First-principles data

At the r2SCAN+rVV10 and r2SCAN level, Cs₃Y₂Br₉ (R3̄c) shows a wavenumber ν̃ of the most intense IR line of 221 cm-1, an IIR of the strongest band of 638 km/mol, a total IR intensity of 1332 km/mol and a highest polar longitudinal optical phonon frequency of 245 cm-1.